Calculated properties

| Crystal | Space group | Case | Theory | Remark | Result |
|---|---|---|---|---|---|
| LaCo₃Pd₂ | Cmmm, #65 | -3% uniaxial strain along [010], other dimensions held | MACE-MPA-0 (machine-learned potential) | - | minimum optical phonon frequency ω_min at the Γ point (imaginary modes negative) 76.33 cm^-1 |
| CoCu₃Al₂ | Cmmm, #65 | - | GGA-PBEsol | - | calculated energy gap 0.00 eV |
| orthorhombic VIr | - | -1% uniaxial strain along [100] | GGA-PBEsol | without LO-TO splitting | highest phonon wavenumber at q = 0 (without LO–TO splitting) 344 cm^-1 |
| MgRh5 | P-62m | - | GGA-PBEsol | - | elastic stiffness constant C33 387.8 GPa; elastic stiffness constant C44 83.30 GPa; ν_VRH 0.300; longitudinal wave velocity of the polycrystalline aggregate 5.727 km s⁻¹; polycrystalline shear wave velocity 3.060 km s⁻¹; ΘD (elastic) 423.5 K |